As dangling bond backed by one As atom, one Ga atom and one In atom near the Al2O3 interface with the As-terminated (001) face of In0.5Ga0.5As, 1.4 Å into the In0.5Ga0.5As from interface 2, the lower As-terminated (001) face of In0.5Ga0.5As against Al2O3, total charge 0, reaction: among the atoms of As-H + HF, a step that breaks As-H, As-H and Al-F and forms As-F and H-H / r2SCAN+rVV10 (remark: one path at one site in one model; a more direct path may be much lower; more than one step, with one saddle converged; not checked against measurements) / energy of the transition state relative to the neutral passivated site alone and HF in the gas: 0.30 eV